film of tetragonal TiAl (001) on cubic Sc2O3 (110) / r²SCAN+rVV10 / closest atomic contact across the interface 1.98 Å / interfacial dipole energy 2.63 eV
2L-Ta3IrSe8 / r²SCAN+rVV10 / out-of-plane interlayer stiffness 59.0 GPa/nm / interlayer sliding stiffness 19.1 GPa/nm / van der Waals gap (nucleus to nucleus) 2.76 Å
film of tetragonal MnO2 (110) on tetragonal CuGaSe2 (101) / r²SCAN+rVV10 with HSE06 band edges / Ev(MnO2) - Ev(CuGaSe2) -0.879 eV / Ec(MnO2) - Ec(CuGaSe2) -0.468 eV
film of orthorhombic OsP2 (010) on orthorhombic Ta3N5 (001), fit 2 / r²SCAN+rVV10 with HSE06 band edges / Ev(OsP2) - Ev(Ta3N5) 0.814 eV / Ec(OsP2) - Ec(Ta3N5) -0.0441 eV
film of cubic AlP (110) on rhombohedral Sb2Te3 (0001) / r²SCAN+rVV10 / work per unit area to separate the interface into two free surfaces 0.302 J/m^2 / closest atomic contact across the interface 3.00 Å / interfacial dipole energy 0.633 eV
film of chalcopyrite MgGeAs2 (001) on orthorhombic Sr2Nb2O7 (010) / r²SCAN+rVV10 / work per unit area to separate the interface into two free surfaces 0.619 J/m^2 / closest atomic contact across the interface 2.00 Å / interfacial dipole energy 0.910 eV
film of cubic MgAu (110) on bcc Nb (110) / r²SCAN+rVV10 / work per unit area to separate the interface into two free surfaces 3.24 J/m^2 / closest atomic contact across the interface 2.82 Å / contact potential difference Φ(MgAu) − Φ(Nb) -0.522 eV
P63/mmc Zr(10-11) on Fm-3m MgO(100) / r²SCAN+rVV10 with HSE06 band edges (remark: this method failed a lab check: a barrier's change between two metals on one substrate) / Schottky barrier height for electrons 1.95 eV / Schottky barrier height for holes 4.75 eV
film of bcc Ta (110) on CrB-type TaB (010) / r²SCAN+rVV10 / work per unit area to separate the interface into two free surfaces 5.60 J/m^2 / closest atomic contact across the interface 2.15 Å / contact potential difference Φ(Ta) − Φ(TaB) 0.0582 eV
film of hexagonal TaB2 (10-12) on tetragonal Zr2Si (211), fit 3 / r²SCAN+rVV10 / work per unit area to separate the interface into two free surfaces 3.98 J/m^2 / closest atomic contact across the interface 2.00 Å / contact potential difference Φ(TaB2) − Φ(Zr2Si) 0.978 eV
Pbcn MgTe2O5(110) on Fm-3m PbS(110), fit 2 / r²SCAN+rVV10 / work per unit area to separate the interface into two free surfaces 0.416 J/m^2 / closest atomic contact across the interface 2.52 Å / interfacial dipole energy 0.899 eV
Cmcm Nb2B3(010) on P42/mnm MnF2(100) / r²SCAN+rVV10 (remark: this method failed a lab check: work of separation) / work per unit area to separate the interface into two free surfaces 1.62 J/m^2